Computed values

| crystal | functional | distance to the nearest Mo atom (at the easiest hop's saddle) [Å] | height above the clean surface's outermost atom (at the easiest hop's saddle) [Å] | Bader charge (at the easiest hop's saddle) [e] | magnitude of its Hirshfeld spin moment (at the easiest hop's saddle) [μB] |
|---|---|---|---|---|---|
| individual Ti atom on the (100) surface of Mo | DFT-PBEsol | 2.31 | 1.15 | 0.68 | 0.00 |